Calculated properties

LAK with a full core hole on r2SCAN geometries gives an O atom (neighbours Ga at 1.80 Å (which has 4 O), Ga at 1.98 Å (5 O), In at 2.15 Å (6 O)) in InGaZnO4 with an amorphous structure (quenched sample no. 6, free of defects, convolved with a 1 eV broadening function, energies calibrated on the observed peak of ZnO) (remark: not checked against measurements; a learned potential made the glass) an O K-edge σ_abs at peak 1 of 4 of 0.93 Mb, a σ_abs at O K-edge peak 2 of 4 of 0.78 Mb, a maximum cross-section of the 3rd of 4 peaks in the O K-edge absorption spectrum of 0.69 Mb and a photoabsorption cross-section σ at O K-edge peak 4 of 4 of 0.42 Mb.